First-principles data

Pd5InAs (space group P4/mmm), under biaxial strain of -1.5% in the (001) plane / PET-MAD-S 1.6 (machine-learned potential) / volume: 16 Å³/atom
ordered Sn0.5Ge0.5Se, nanosheet, in-plane εxx = εyy = +2.4% / LDA / EA: 4.2 eV
ordered WSe1.5Te0.5, nanosheet, in-plane uniaxial ε = +2.25%, ⊥ shortest lattice translation, other dimensions kept constant / PBEsol (remark: doubtful) / IP: 5.3 eV
SnSi2O6 (space group C2) / SevenNet-l3i5 (machine-learned potential) / ΔHf: -2.3 eV per atom
Fe2Co3Ni3 (space group P-4m2), +1.5% biaxial strain in the (001) plane / MEAM (force field) / volume: 11 Å³/atom
ordered Ga0.5Al0.5As0.5Sb0.5 (space group Pmm2), fixed GaAlPSb cell / HSE06 / theoretical VBM–CBM gap: 1.0 eV
GaAs (space group R-3m), on the lattice of GaP / r2SCAN / wavenumber of the lowest-lying optical phonon at the Brillouin zone centre (negative if imaginary): 44.84 1/cm
Co3NiCu (space group R3m) / EAM (force field) / volume: 11 Å³/atom
Sb2Se2Te, nanosheet / r2SCAN (remark: doubtful) / EA: 4.8 eV
BaTiO3 (space group I4/m), under biaxial strain of -1% in the (001) plane / GLLB-SC / theoretical VBM–CBM gap: 4.8 eV; vs expt.: unstrained BaTiO3 (perovskite, P4mm): band gap 3.22 eV
PaCl4 (space group I41/amd), fixed PaBr4 cell / PBEsol / theoretical VBM–CBM gap: 0.0 eV
ordered In0.5Ga0.25Al0.25P (space group R3m), uniaxial strain ∥ [11-20]: +1.2% / PET-MAD-S 1.6+D3(BJ) (machine-learned potential) / volume: 23 Å³/atom
Ti3Ta2Al11 (space group P4mm), uniaxial strain ∥ [100]: +1.2% / PBEsol / c lattice constant: 16.50 angstrom / mass density: 5.302 g/cm³ / mean distance to the closest neighbouring atom: 2.760 angstrom / minimum first-shell distance around Al: 2.760 angstrom / maximum first-shell Al–neighbour separation r_max: 2.908 angstrom / mean ε_trans: -0.337 %
HfMoSe4 (space group P-3m1), under biaxial strain of -0.75% in the (0001) plane / PBE+D3(BJ) / cell length a: 3.430 angstrom / c lattice constant: 25.41 angstrom / mass density: 7.572 g/cm³ / mean distance to the closest neighbouring atom: 2.597 angstrom / minimum first-shell distance around Mo: 2.558 angstrom / maximum first-shell Mo–neighbour separation r_max: 2.561 angstrom
Nb2TiVO8 (space group Cm), uniaxial strain ∥ [001]: +0.75% / PBE / theoretical VBM–CBM gap: 0.0 eV
ordered YGa0.5In0.5N2 (space group I-4m2) / PBEsol / reciprocal of the direction-averaged inverse hole effective mass: 0.823 m₀